We ran DFT (PBEsol) on the (11-20) facet of GaAlNP [#156] (7.0 Å thick layer) and found that its surface energy is 0.46 J/m².
We ran DFT (PBE) on the (010) facet of AuCuSn8 [#21] (18.3 Å thick layer) and found that its surface energy is 0.34 J/m².
We ran DFT (PBEsol) on the (11-20) surface of wurtzite CdS [P63mc] (10.3 Å film) and found that its surface energy is 0.39 J/m².
When the (11-20) facet of TiW3Al2C2 [#156] (6.0 Å thick layer) is calculated with DFT (PBEsol), the surface energy is 2.87 J/m².
When the (11-20) facet of Ce2NAs [#166] (7.5 Å thick layer) is calculated with DFT (r2SCAN), the surface energy is 1.21 J/m².
When the (11-20) facet of NiHI [#194] (11.1 Å thick layer) is calculated with vdW-DF, the surface energy is 0.32 J/m².
We ran SCAN on the (11-20) facet of ordered TiSi0.5Ge0.5 [#187] (7.0 Å thick layer) (remark: doubtful: it includes the strain energy of another functional's geometry) and found that its surface energy is 1.81 J/m².
We ran DFT (PBEsol) on the (100) facet of SrPtGe3 [#107] (9.0 Å thick layer) and found that its surface energy is 0.86 J/m².
We ran DFT-LDA on the (111) facet of NiSi2 [#225] (6.2 Å thick layer) (remark: doubtful: it includes the strain energy of another functional's geometry) and found that its surface energy is 1.31 J/m².
We ran PET-OMat-S (machine-learned potential) on the (0001) facet of C40 TaGe2 (13.5 Å thick layer) and found that its surface energy is 1.48 J/m².
We ran DFT (PBE) on the (100) facet of CoCrSi2 [#4] (4.6 Å thick layer) and found that its surface energy is 2.41 J/m².
When the (010) facet of Si2CGe [#8] (6.9 Å thick layer) is calculated with DFT-LDA (remark: doubtful: it includes the strain energy of another functional's geometry), the surface energy is 1.33 J/m².
When the (110) facet of half-Heusler TaFeSb (14.7 Å thick layer) is calculated with DFT (PBEsol) (remark: doubtful: it includes the strain energy of another functional's geometry), the surface energy is 2.35 J/m².
When the (11-20) facet of CuCrS2 [#160] (7.0 Å thick layer) is calculated with MACE-MPA-0 (machine-learned potential), the surface energy is 0.51 J/m².
When the (100) facet of tetragonal ZrO2 (7.2 Å thick layer) is calculated with rigid-ion Morse (force field) (remark: doubtful), the surface energy is 2.43 J/m². Experiment gives ZrO2 (tetragonal, P42/nmc) a mean surface energy of 0.9 J/m² (nanostructure, surface enthalpy, nanocrystalline samples, area from XRD crystallite size, oxide melt solution calorimetry).
We ran optB88-vdW on the (10-10) facet of InN (9.3 Å thick layer) (remark: doubtful: it includes the strain energy of another functional's geometry) and found that its surface energy is 1.41 J/m².
We ran PBE+D4 on the (110) facet of CaLaCd2 [#225] (5.4 Å thick layer) (remark: doubtful: it includes the strain energy of another functional's geometry) and found that its surface energy is 0.82 J/m².
When the (001) facet of bcc Ta (8.2 Å thick layer) is calculated with PET-OMat-S (machine-learned potential), the surface energy is 2.50 J/m². Experiment gives Ta (bcc, Im-3m) a mean surface energy of 2.8 J/m².
We ran DFT (PBE) on the (100) facet of RhIrO4 [#65] (6.4 Å thick layer) and found that its surface energy is 1.52 J/m².
When the (11-20) facet of AgCoO2 [#166] (4.3 Å thick layer) is calculated with DFT (r2SCAN) (remark: doubtful: it includes the strain energy of another functional's geometry), the surface energy is 1.77 J/m².
When the (100) facet of TiCoNiSi6 [#107] (3.7 Å thick layer) is calculated with DFT (PBE), the surface energy is 1.33 J/m².
We ran DFT (PBEsol) on the (11-20) surface of PtCoO2 [R-3m] (8.4 Å film) and found that its surface energy is 1.91 J/m².
When the (010) facet of SnPb2Mg3Se6 [#12] (12.4 Å thick layer) is calculated with MACE-MPA-0 (machine-learned potential), the surface energy is 0.29 J/m².
We ran PET-OMat-S (machine-learned potential) on the (010) surface of Al6As4SbP [Cm] (6.1 Å film) and found that its surface energy is 0.74 J/m².
When the (100) facet of ordered CoGe0.5Si0.5 [#4] (9.1 Å thick layer) is calculated with DFT (PBEsol) (remark: doubtful: it includes the strain energy of another functional's geometry), the surface energy is 1.79 J/m².
When the (10-10) facet of 2H-Ag (7.5 Å thick layer) is calculated with PET-MAD-S 1.6 (machine-learned potential), the surface energy is 0.96 J/m². In the lab, Ag (Fm-3m) shows a mean surface energy of 1.1 J/m².
When the (001) surface of PdTe2 [Pa-3] (6.6 Å film) is calculated with DFT (PBE), the surface energy is 0.19 J/m².
We ran LAK on the (11-20) facet of ordered Cd0.5Hg0.5S [#160] (8.4 Å thick layer) (remark: doubtful: it includes the strain energy of another functional's geometry) and found that its surface energy is 0.38 J/m².
When the (010) facet of ordered Hf0.5Ti0.5O2 [#7] (15.8 Å thick layer) is calculated with PET-OMat-S (machine-learned potential), the surface energy is 0.69 J/m².
When the (100) surface of TaNbN2 [Imm2] (7.4 Å film) is calculated with DFT (PBE), the surface energy is 2.94 J/m².
When the (001) facet of rocksalt TiC (6.4 Å thick layer) is calculated with WC (remark: doubtful: it includes the strain energy of another functional's geometry), the surface energy is 1.94 J/m². Measurements on TiC (Fm-3m) find a mean surface energy of 1.19 J/m² (polycrystal).
When the (11-20) facet of GaAlO3 [#161] (7.3 Å thick layer) is calculated with DFT-LDA (remark: doubtful: it includes the strain energy of another functional's geometry), the surface energy is 2.19 J/m².